Simulation summary

When a vacant Sb site in orthorhombic Ca₅Ga₂Sb₆ (space group Pbam) (4h position, fractional coordinates 0.02, 0.4, 0.5, optimal growth conditions for forming this defect) is calculated with r2SCAN+rVV10 with HSE06 band edges (remark: further charges may be stable), the formation energy ΔE_f with the Fermi level at the center of the bandgap is 0.77 eV.

When the (010) surface of Ca2ScTaO6 (space group P21/m) (ending in Ca2O2 over 2 O, from the bulk band edges) is calculated with r²SCAN, the electron affinity (EA) is 0.64 eV.